First-principles data

Crystal; Symmetry; Functional; Result
Ag2Ga3; No. 43; r2SCAN; "Ag 4d partial density of states at the Fermi level per eV per Ag atom 0.062; Ga 4s partial density of states at the Fermi level per eV per Ga atom 0.096; Ga 4p partial density of states at the Fermi level per eV per Ga atom 0.31"
Ba2Au6InSi; No. 166; r2SCAN; "Ba 5d partial density of states at the Fermi level per eV per Ba atom 0.48; Au 5d partial density of states at the Fermi level per eV per Au atom 0.068; In 5s partial density of states at the Fermi level per eV per In atom 0.063; In 5p partial density of states at the Fermi level per eV per In atom 0.48; Si 3p partial density of states at the Fermi level per eV per Si atom 0.39"